Computed values

BaYSe2F (No. 123)
functional: PET-MAD-S 1.6+D3(BJ) (machine-learned potential)
bulk modulus B_0: 59 GPa

BaCdH2O2At2 (No. 8)
functional: PBEsol
bulk modulus B_0: 21 GPa

MgCu2SnSe4 (I-4)
functional: SevenNet-0 (machine-learned potential)
bulk modulus B_0: 49 GPa

Rb2AuLiSe2 (rubidium gold lithium selenide) (No. 12)
functional: PET-OMAD-S (machine-learned potential)
bulk modulus B_0: 14 GPa

PtAuZn (I4mm)
functional: PET-OMat-S (machine-learned potential)
bulk modulus B_0: 150 GPa

CuGa2AsS2 (I-4m2)
functional: PBEsol
bulk modulus B_0: 79 GPa

PbBi2S4 (lead bismuth sulfide) (No. 166)
functional: rVV10
bulk modulus B_0: 41 GPa
experimental value: PbBi2S4 (galenobismutite, Pnma): bulk modulus 43.9 GPa (single crystal, single-crystal X-ray diffraction)

Nb-Co-Pd compound Nb2CoPd3 (No. 5)
functional: r2SCAN
bulk modulus B_0: 209 GPa

HfCuZn (Immm)
functional: PET-OMAD-S (machine-learned potential)
bulk modulus B_0: 117 GPa

ordered Ga0.25Al0.75N (No. 6)
functional: PET-OMAD-S (machine-learned potential)
bulk modulus B_0: 192 GPa

TaNiCuAl (F-43m)
functional: PBEsol
bulk modulus B_0: 194 GPa

K2Na2Mg3ZnP4 (No. 42)
functional: HSE06
bulk modulus B_0: 32 GPa

K2Mg2AsP (No. 99), 1/1 superlattice
functional: PET-OMAD-S (machine-learned potential)
bulk modulus B_0: 29 GPa

ordered InSb0.6As0.4 (No. 5)
functional: PET-OMAD-S (machine-learned potential)
bulk modulus B_0: 46 GPa

NbV3Pd8 (C2/m)
functional: PET-OMat-S (machine-learned potential)
bulk modulus B_0: 183 GPa

ordered CdSe0.2Te0.8 (No. 44)
functional: PET-OMat-S (machine-learned potential)
bulk modulus B_0: 36 GPa